Within DFT (r2SCAN), ScSeS in P-1 is found to have an electronic permittivity of 9.53, an ionic permittivity of 9.90, a refractive index of 3.09, a birefringence of 0.723, a reflectance below the gap of 0.261 and an electronic polarisability of 11.4 Å³ per formula unit.

monoclinic Ga1 O3 Y1 in C2/c was studied in DFT (r2SCAN), where its electronic permittivity equals 3.60, its ionic permittivity equals 8.77, its refractive index equals 1.90, its birefringence equals 0.067, its reflectance below the gap equals 0.096 and its electronic polarisability equals 7.38 Å³ per formula unit.

orthorhombic Ba2 P2 Zn1 in Cmc2_1 was studied in hybrid DFT (HSE06), where its electronic permittivity equals 8.06, its refractive index equals 2.84, its birefringence equals 0.177, its reflectance below the gap equals 0.229 and its electronic polarisability equals 24.8 Å³ per formula unit.

trigonal As2 O6 Tl1 in P-31m was studied in DFT (r2SCAN), where its electronic permittivity equals 4.21, its ionic permittivity equals 9.04, its refractive index equals 2.05, its birefringence equals 0.007, its reflectance below the gap equals 0.119 and its electronic polarisability equals 14.1 Å³ per formula unit.

trigonal Al1 Ba1 F6 In1 in P3m1 was studied in DFT (r2SCAN), where its electronic permittivity equals 2.83, its ionic permittivity equals 18.9, its refractive index equals 1.68, its birefringence equals 0.046, its reflectance below the gap equals 0.065 and its electronic polarisability equals 11.8 Å³ per formula unit.

triclinic Ba3 Ga4 O9 in P-1 was studied in DFT (r2SCAN), where its electronic permittivity equals 3.23, its ionic permittivity equals 6.97, its refractive index equals 1.80, its birefringence equals 0.018, its reflectance below the gap equals 0.081 and its electronic polarisability equals 27.3 Å³ per formula unit.

orthorhombic Ag2 S4 Sr1 Ti1 in I222 was studied in hybrid DFT (HSE06), where its electronic permittivity equals 6.67, its refractive index equals 2.58, its birefringence equals 0.073, its reflectance below the gap equals 0.195 and its electronic polarisability equals 28.6 Å³ per formula unit.

cryolite-type Na3MnF6 was studied in hybrid DFT (HSE06), where its electronic permittivity equals 2.00, its refractive index equals 1.42, its birefringence equals 0.038, its reflectance below the gap equals 0.030 and its electronic polarisability equals 7.41 Å³ per formula unit.